Computed values

| formula | symmetry | system | functional | remark | result |
|---|---|---|---|---|---|
| P4$_2$/mnm TiO$_2$(100) on I4/mcm SrS$_2$(100) | - | - | r2SCAN+rVV10 | - | work of interfacial separation 0.640 J/m²; closest atomic contact across the interface 2.46 Å; interfacial dipole shift 0.923 eV |
| P$\bar{3}$m1 Tm$_2$O$_2$S(0001) on I$\bar{4}$2d CuGaS$_2$(101) | - | - | r2SCAN+rVV10 | - | work of interfacial separation 0.505 J/m²; closest atomic contact across the interface 1.98 Å; interfacial dipole shift -0.857 eV |
| P$\bar{3}$m1 SnS$_2$(0001) on I4/mmm PbF$_4$(001) | - | - | r2SCAN+rVV10 with HSE06 band edges | - | valence band offset ΔE$_v$ (positive if lower in PbF$_4$) 3.16 eV; conduction band offset ΔE$_c$ (positive if lower in PbF$_4$) 1.69 eV |
| F$\bar{4}$3m CdSe(110) on Fm$\bar{3}$m ZrO$_2$(110) | - | - | r2SCAN+rVV10 | - | work of interfacial separation 0.738 J/m²; closest atomic contact across the interface 2.26 Å; interfacial dipole shift 1.82 eV |
| P6$_3$/mmc Co(0001) on P$\bar{3}$m1 Ge$_2$Sb$_2$Te$_5$(0001) | - | - | r2SCAN+rVV10 | this method failed a lab check: work of separation | work of interfacial separation 1.32 J/m² |
| P6$_3$/mmc SrAgP(10$\bar{1}$0) on P4/nmm SnO(001) | - | - | r2SCAN+rVV10 with HSE06 band edges | - | valence band offset ΔE$_v$ (positive if lower in SnO) 0.412 eV; conduction band offset ΔE$_c$ (positive if lower in SnO) 1.11 eV |
| Fm$\bar{3}$m Co$_2$FeAl(110) on Im$\bar{3}$m Mo(110) | - | - | r2SCAN+rVV10 | - | work of interfacial separation 5.05 J/m²; closest atomic contact across the interface 2.51 Å; work function of Co$_2$FeAl minus that of Mo 0.192 eV |
| I4/mmm MoSi$_2$(001)/P$\bar{3}$m1 BaMg$_2$As$_2$(0001), fit 2 | - | - | r2SCAN+rVV10 with HSE06 band edges | this method failed a lab check: a barrier's change between two metals on one substrate | n-SBH 0.594 eV; p-SBH 0.980 eV |
| Ga$_3$Zr$_2$ | Fdd2 | (120) slab | DFT (r2SCAN) | - | WF 4.33 eV |
| V3Pd on amorphous ZrO2 | - | - | DFT (r2SCAN) | a learned potential made the glass; this method failed a lab check: effective work function on HfO₂ | Φ$_m$,eff 4.05 eV |
| Im$\bar{3}$m Ta(110)/R$\bar{3}$c IrF$_3$(11$\bar{2}$0), fit 3 | - | - | r2SCAN+rVV10 with HSE06 band edges | this method failed a lab check: a barrier's change between two metals on one substrate | n-SBH 2.37 eV; p-SBH 0.857 eV |
| Pm-3m ZrRh3(100) on Fm-3m Cu(100), fit 2 | - | - | r2SCAN+rVV10 | - | work of interfacial separation 3.51 J/m²; closest atomic contact across the interface 2.39 Å; work function of ZrRh$_3$ minus that of Cu 0.337 eV |
| P4/nmm SnO(001) on Pnma SrHfO$_3$(101), fit 2 | - | - | r2SCAN+rVV10 with HSE06 band edges | - | valence band offset ΔE$_v$ (positive if lower in SrHfO$_3$) 2.53 eV; conduction band offset ΔE$_c$ (positive if lower in SrHfO$_3$) -2.97 eV |
| Fm-3m ZrN(100) on Fm-3m Cu(111), fit 2 | - | - | r2SCAN+rVV10 | - | work of interfacial separation 2.46 J/m²; closest atomic contact across the interface 2.38 Å; work function of ZrN minus that of Cu -2.85 eV |
| BiTeCl on GeBi2Te4 | - | - | HSE06 with r2SCAN's spin-orbit shift | unreliable, as it has next to no gap | computed energy gap of BiTeCl 1.54 eV |
| P4/mmm PdHg(111) on I-4 ZnAl2Te4(100) | - | - | r2SCAN+rVV10 | this method failed a lab check: work of separation | work of interfacial separation 1.32 J/m² |
| Pm$\bar{3}$m ScPt$_3$(110)/Fd$\bar{3}$m CoAl$_2$O$_4$(110), fit 2 | - | - | r2SCAN+rVV10 with HSE06 band edges | this method failed a lab check: a barrier's change between two metals on one substrate | n-SBH 2.93 eV; p-SBH 2.16 eV |
| P6$_3$/mmc ZrNi$_3$(0001) on Fm$\bar{3}$m PbSe(111) | - | - | r2SCAN+rVV10 | - | closest atomic contact across the interface 2.29 Å; interfacial dipole shift 1.33 eV |
| P6$_3$/mmc Re(0001)/P$\bar{6}$2m CaAgP(10$\bar{1}$0) | - | - | r2SCAN+rVV10 with HSE06 band edges | this method failed a lab check: a barrier's change between two metals on one substrate | n-SBH -0.106 eV; p-SBH 0.247 eV |
| interface of Ge with Al$_{0.75}$Ga$_{0.25}$As$_{0.375}$P$_{0.5}$Sb$_{0.125}$, strained to GaAs (110) | - | - | HSE06 + spin-orbit coupling | - | valence band offset ΔE$_v$ (positive if lower in Al$_{0.75}$Ga$_{0.25}$As$_{0.375}$P$_{0.5}$Sb$_{0.125}$) 1.00 eV; computed energy gap of Ge 0.711 eV; computed energy gap of Al$_{0.75}$Ga$_{0.25}$As$_{0.375}$P$_{0.5}$Sb$_{0.125}$ 1.75 eV |
| Ba$_3$KN | P6$_3$/mmc | - | DFT (r2SCAN) | - | r²SCAN adhesion energy per unit area on magnesium (0001) 0.65 J/m² |
| Ni(001) coating on X1 oxyorthosilicate-structured La$_2$SiO$_5$(100) | - | - | r2SCAN+rVV10 | - | metal–substrate distance 2.08 Å |
| Cmcm Ca$_3$VN$_3$(001) on F$\bar{4}$3m GaAs(110) | - | - | r2SCAN+rVV10 with HSE06 band edges | - | valence band offset ΔE$_v$ (positive if lower in GaAs) -0.635 eV; conduction band offset ΔE$_c$ (positive if lower in GaAs) -0.0336 eV |
| ZrS2 on GaSe | - | - | r2SCAN+rVV10 with HSE06 band edges | - | conduction band offset ΔE$_c$ (positive if lower in GaSe) -1.62 eV |